First-principles data

With AM05, we obtain for Mg$_{2}$Ga (P$\bar{6}$2m, No. 189) a density of states within about 0.4 eV of the Fermi level of 0.338 states/eV per atom.
Calculations on a neutral Nb-on-W antisite (site 3 of 3) in NbW3S3Se5 (P3m1) (36-atom cell) with r2SCAN yield a density of states within about 0.4 eV of the Fermi level of 0.336 states/eV per atom.
With r2SCAN, we obtain for neutral Mg on the Zr site ($\mathrm{Mg_{Zr}}$) (site 2 of 2) in MgZr$_{3}$ (Pmmn, No. 59) (32 atoms/cell) a density of states within about 0.4 eV of the Fermi level of 1.021 states/eV per atom.
Calculations on neutral Hf on the Zn site ($\mathrm{Hf_{Zn}}$) in HfWZn$_{4}$ (F$\bar{4}$3m, No. 216) (24 atoms/cell) with MS0 yield a density of states within about 0.4 eV of the Fermi level of 0.574 states/eV per atom.
Calculations on cubic Laves phase ZrIr$_{2}$ with LDA yield a density of states within about 0.4 eV of the Fermi level of 0.984 states/eV per atom.
With r2SCAN, we obtain for Hf at the Ta position ($\mathrm{Hf_{Ta}}$) in TaW$_{6}$Mo (P4/mmm, No. 123) (1 out of 4) a density of states within about 0.4 eV of the Fermi level of 0.384 states/eV per atom.
With vdW-DF-cx, we obtain for Sb at the Se position ($\mathrm{Sb_{Se}}$) (site 1 of 4) in TaMoS$_{2}$Se$_{2}$ (P3m1, No. 156) (1 out of 12) a density of states within about 0.4 eV of the Fermi level of 0.516 states/eV per atom.
With r²SCAN+D3(BJ), we obtain for a neutral vacant Ca site ($\mathrm{Va_{Ca}}$) (12-fold site) in Ca$_{3}$Au$_{2}$Zn$_{2}$Sb$_{4}$ (P$\bar{3}$m1, No. 164) (44 atoms/cell) a density of states within about 0.4 eV of the Fermi level of 0.146 states/eV per atom.
Calculations on a neutral vacant S site ($\mathrm{Va_{S}}$) (site 3 of 4) in Sn$_{4}$S$_{4}$Se$_{3}$Te (Pm, No. 6) (24 atoms/cell) with r2SCAN yield a density of states within about 0.4 eV of the Fermi level of 0.113 states/eV per atom.
Calculations on Zr3ScIr6In4 (Pm) with HSE06 yield a density of states within about 0.4 eV of the Fermi level of 0.475 states/eV per atom.
With PBEsol, we obtain for cubic Laves phase YCo2 (Fd-3m) a density of states within about 0.4 eV of the Fermi level of 1.209 states/eV per atom, a spin polarisation near the Fermi level of -54.43 % and a largest spin moment on one atom of 1.155 μB.
Calculations on a neutral vacant Ge site ($\mathrm{Va_{Ge}}$) in Nb$_{4}$B$_{2}$SnGe (P$\bar{6}$m2, No. 187) (32 atoms/cell) with r2SCAN yield a density of states within about 0.4 eV of the Fermi level of 0.482 states/eV per atom.
With r2SCAN, we obtain for Pb at the Sb position ($\mathrm{Pb_{Sb}}$) in Hf$_{6}$IrSb$_{2}$ (P31m, No. 157) (1 out of 6) a density of states within about 0.4 eV of the Fermi level of 0.619 states/eV per atom.
With PBEsol, we obtain for Si at the Ge position ($\mathrm{Si_{Ge}}$) (4-fold site) in La$_{2}$Au$_{4}$GaGe$_{3}$ (C222, No. 21) (1 out of 9) a density of states within about 0.4 eV of the Fermi level of 0.360 states/eV per atom.
Calculations on NiAg$_{2}$Cu$_{3}$Ir (Cm, No. 8) with HSE06 yield a density of states within about 0.4 eV of the Fermi level of 0.488 states/eV per atom and an energy of mixing from NiAg2Cu4 and NiAg2Ir4 in the Cm structure of 68.94 meV/atom.
With r²SCAN+SOC, we obtain for Mg$_{4}$Zn$_{3}$HgF$_{8}$ (R$\bar{3}$m, No. 166) a density of states within about 0.4 eV of the Fermi level of 0.125 states/eV per atom.
Calculations on Ag at the In position ($\mathrm{Ag_{In}}$) in Hf$_{6}$RuIn$_{2}$ (P$\bar{6}$2m, No. 189) (1 out of 6) with BEEF-vdW yield a density of states within about 0.4 eV of the Fermi level of 1.087 states/eV per atom.
Calculations on Cr at the Mn position in manganese(II) tungstate (P-1, triclinic) (1 out of 6) with HSE06 yield a density of states within about 0.4 eV of the Fermi level of 0.043 states/eV per atom, a spin polarisation near the Fermi level of 4.43 %, a net spin moment of the cell of 1.5 μB and a largest spin moment on one atom of 4.380 μB.
Calculations on a neutral vacant Ti site ($\mathrm{Va_{Ti}}$) (site 3 of 3) in Ti$_{5}$MoZn$_{4}$ (P4/mmm, No. 123) (40 atoms/cell) with HSE06 yield a density of states within about 0.4 eV of the Fermi level of 0.577 states/eV per atom.
Calculations on NbPd$_{6}$Cu (P4/mmm, No. 123) with PBEsol yield a density of states within about 0.4 eV of the Fermi level of 0.753 states/eV per atom.
Calculations on YPd2Sn (P63/mmc) with HSEsol yield a density of states within about 0.4 eV of the Fermi level of 0.380 states/eV per atom.
Calculations on Sb at the Nb position ($\mathrm{Sb_{Nb}}$) (8-fold site) in Nb$_{5}$Se$_{2}$ (I4/mmm, No. 139) (1 out of 25) with HSE06+D3(BJ) yield a density of states within about 0.4 eV of the Fermi level of 0.501 states/eV per atom.
Calculations on Ge substituting for Si in ZrCoSi (Pnma) (12.5% Ge) with PBEsol yield a density of states within about 0.4 eV of the Fermi level of 0.710 states/eV per atom.
With HSEsol, we obtain for BaNi$_{3}$Ge$_{2}$ (P6$_{3}$/mmc, No. 194) a density of states within about 0.4 eV of the Fermi level of 0.454 states/eV per atom.
Calculations on Fe at the Ni position ($\mathrm{Fe_{Ni}}$) in Ta$_{3}$Ni (Pm$\bar{3}$n, No. 223) (1 out of 8) with LDA yield a density of states within about 0.4 eV of the Fermi level of 0.935 states/eV per atom.
With r2SCAN, we obtain for In substituting for Sb in SrRu4Sb12 (Im-3) (1 in 24) a density of states within about 0.4 eV of the Fermi level of 0.515 states/eV per atom.
Calculations on Ag at the In position ($\mathrm{Ag_{In}}$) (site 1 of 2) in CrAu$_{12}$In$_{3}$ (P4/mmm, No. 123) (1 out of 6) with r²SCAN+rVV10 yield a density of states within about 0.4 eV of the Fermi level of 0.330 states/eV per atom, a spin polarisation near the Fermi level of 1.30 %, a net spin moment of the cell of 8.874 μB and a largest spin moment on one atom of 4.020 μB.
With rev-vdW-DF2, we obtain for PtPd$_{3}$Te$_{8}$ (C2/m, No. 12) a density of states within about 0.4 eV of the Fermi level of 0.486 states/eV per atom.
Calculations on MnFe$_{3}$Pt$_{4}$Ni$_{8}$ (Pmm2, No. 25) with r2SCAN yield a density of states within about 0.4 eV of the Fermi level of 0.560 states/eV per atom, a spin polarisation near the Fermi level of -49.10 % and a largest spin moment on one atom of 3.776 μB.
With AM05, we obtain for Mn at the Cu position ($\mathrm{Mn_{Cu}}$) (site 2 of 3) in Co$_{6}$NiCu$_{3}$ (P3m1, No. 156) (Mn doping level: 16.7%) a density of states within about 0.4 eV of the Fermi level of 1.045 states/eV per atom, a spin polarisation near the Fermi level of -41.65 %, a net spin moment of the cell of 17.71 μB and a largest spin moment on one atom of 1.601 μB.
Calculations on BaSb$_{3}$ (C2/m, No. 12) with LDA yield a density of states within about 0.4 eV of the Fermi level of 0.217 states/eV per atom.
With rVV10, we obtain for Nb at the W position ($\mathrm{Nb_{W}}$) in W$_{2}$OF$_{8}$ (C2/m, No. 12) (1 out of 6) a density of states within about 0.4 eV of the Fermi level of 0.513 states/eV per atom.